{"compound": "Ca4SnSe5 (calcium tin selenide)", "space_group": "I4/m, no. 87", "method": "r2SCAN+rVV10", "bulk modulus [GPa]": 54}
{"compound": "Li7Ta11N16 (lithium tantalum nitride)", "space_group": "P2/m, no. 10", "method": "DFT-r2SCAN", "bulk modulus [GPa]": 208}
{"compound": "CaSiF6", "space_group": "Pn-3, no. 201", "method": "DFT-r2SCAN", "bulk modulus [GPa]": 17}
{"compound": "FeNi3Si2P10", "space_group": "P-1", "method": "DFT-r2SCAN", "bulk modulus [GPa]": 142}
{"compound": "InSe3 (indium selenide)", "space_group": "P1, no. 1", "method": "r2SCAN+rVV10", "bulk modulus [GPa]": 20}
{"compound": "RbV3W6Si18N36", "space_group": "P-6m2, no. 187", "method": "DFT-r2SCAN", "bulk modulus [GPa]": 78}
{"compound": "VF2 (vanadium fluoride)", "space_group": "P-3m1, no. 164", "method": "r2SCAN+U+rVV10", "bulk modulus [GPa]": 48}
{"compound": "Li3NbS4 (lithium niobium sulfide)", "space_group": "I-42m, no. 121", "method": "r2SCAN+rVV10", "bulk modulus [GPa]": 33}